Calculated properties

Crystal & Symmetry & System & Theory & Result \\
\hline
Hf3Co2Ni2Si5 & Pmm2 & under 4 GPa & r2SCAN & longest Si bond length in the first coordination shell 3.091 Å; (V − V0)/V0 -2.276 % \\
Si6CSn4Ge & P1 & - & r2SCAN & longest Si bond length in the first coordination shell 2.651 Å \\
HfTiSiGe & P21/m & +0.8% equibiaxial strain in (001) & r2SCAN & longest Si bond length in the first coordination shell 2.832 Å; perpendicular strain ε⊥ along the (001) normal -0.714 % \\
Ga2SiO5 & Pnma & under 6 GPa & r2SCAN & longest Si bond length in the first coordination shell 1.634 Å; (V − V0)/V0 -3.569 % \\
ordered Sn0.45Ge0.15Si0.4 & C2 & uniaxially strained by +1% along [001] & r2SCAN & longest Si bond length in the first coordination shell 2.619 Å; mean lateral strain ε_lat -0.284 % \\
ordered Sn0.2Ge0.4Si0.4 & Imm2 & - & r2SCAN & longest Si bond length in the first coordination shell 2.566 Å \\
Si2H2Cl4 & P21/c & under 1 GPa & HSE06+D3 & longest Si bond length in the first coordination shell 1.470 Å; (V − V0)/V0 -11.99 % \\
Pd2NiSi4 & C2/m & uniaxially strained by +1.6% along [100] & r2SCAN & longest Si bond length in the first coordination shell 2.529 Å; mean lateral strain ε_lat -0.613 % \\
Pt6GeSi2 & Fmmm & +1.6% equibiaxial strain in (001) & r2SCAN & longest Si bond length in the first coordination shell 2.507 Å; perpendicular strain ε⊥ along the (001) normal -0.939 % \\
URh2Si2 & Fmmm & - & PBEsol & longest Si bond length in the first coordination shell 2.391 Å \\
ordered Ge0.5Si0.5O2 & Fdd2 & uniaxially strained by +3% along [001] & r2SCAN & longest Si bond length in the first coordination shell 1.628 Å; mean lateral strain ε_lat -1.260 % \\
Y6PbGe3Si4 & P1 & - & r2SCAN & longest Si bond length in the first coordination shell 2.437 Å \\
Ag2HgSiSe2Te2 & Pm & -3.6% uniaxial strain along [001] & r2SCAN & longest Si bond length in the first coordination shell 2.551 Å; mean lateral strain ε_lat 1.307 % \\
TaNbNi2Si2 & Pmn21 & under 8 GPa & r2SCAN & longest Si bond length in the first coordination shell 2.626 Å; (V − V0)/V0 -3.202 % \\
Ga2Si2O7 & C2/m & uniaxially strained by -3.6% along [001] & r2SCAN & longest Si bond length in the first coordination shell 1.630 Å; mean lateral strain ε_lat 1.163 % \\
Ca3SiO & Imma & +0.5% uniaxial strain along [010] & HSE06 & longest Si bond length in the first coordination shell 3.573 Å; mean lateral strain ε_lat -0.088 % \\
Sr2Mn4Si3Ge & Amm2 & under 4 GPa & PBEsol & longest Si bond length in the first coordination shell 2.338 Å; (V − V0)/V0 -4.356 % \\
ordered Ge1.25Si1.75C & Pm & under 20 GPa & r2SCAN & longest Si bond length in the first coordination shell 2.282 Å; (V − V0)/V0 -12.35 % \\
Si2H4O2SSe & Pc & under 1 GPa & HSE06+D3 & longest Si bond length in the first coordination shell 1.472 Å; (V − V0)/V0 -7.236 % \\
LaRu2Si & Cmcm & under 8 GPa & r2SCAN & longest Si bond length in the first coordination shell 2.433 Å; (V − V0)/V0 -4.983 % \\
Sc5SiSe4S & C2/m & -1% equibiaxial strain in (001) & r2SCAN & longest Si bond length in the first coordination shell 2.697 Å; perpendicular strain ε⊥ along the (001) normal 0.496 % \\
Ti6Si2BC & C2/m & +2% biaxial strain in the (001) plane & r2SCAN & longest Si bond length in the first coordination shell 3.355 Å; perpendicular strain ε⊥ along the (001) normal -1.098 % \\
HfZr2NiSi4 & Pm & -2.25% equibiaxial strain in (010) & r2SCAN & longest Si bond length in the first coordination shell 3.108 Å; perpendicular strain ε⊥ along the (010) normal 1.978 % \\
Si2CGe & Cm & -1.5% equibiaxial strain in (001) & r2SCAN & longest Si bond length in the first coordination shell 2.319 Å; perpendicular strain ε⊥ along the (001) normal 0.871 % \\
Zr2FeSi2 & C2/m & -1.5% uniaxial strain along [001] & r2SCAN & longest Si bond length in the first coordination shell 2.887 Å; mean lateral strain ε_lat 0.375 % \\
Bi2Si2O7 & C2/m & +0.5% equibiaxial strain in (001) & HSE06 & longest Si bond length in the first coordination shell 1.647 Å; perpendicular strain ε⊥ along the (001) normal -0.614 % \\
Cu2CrSiSe4 & Pmn21 & +2.4% biaxial strain in the (100) plane & r2SCAN & longest Si bond length in the first coordination shell 2.327 Å; perpendicular strain ε⊥ along the (100) normal -2.789 % \\
SnGe2C3Si2 & P1 & -2.4% equibiaxial strain in (001) & HSE06 & longest Si bond length in the first coordination shell 1.949 Å; perpendicular strain ε⊥ along the (001) normal 1.829 % \\
CuAg3Si2Se6 & P1 & under 4 GPa & PBEsol & longest Si bond length in the first coordination shell 2.394 Å; (V − V0)/V0 -9.392 % \\
Ge6Si5C3 & Cm & under 8 GPa & r2SCAN & longest Si bond length in the first coordination shell 2.304 Å; (V − V0)/V0 -6.058 % \\
zinc silicon diphosphide & Pna21 & uniaxially strained by +0.75% along [100] & HSE06 & longest Si bond length in the first coordination shell 2.265 Å; mean lateral strain ε_lat -0.169 % \\
Sr3Zn4Si2 & C2/m & under 3 GPa & r2SCAN & longest Si bond length in the first coordination shell 2.471 Å; (V − V0)/V0 -5.656 % \\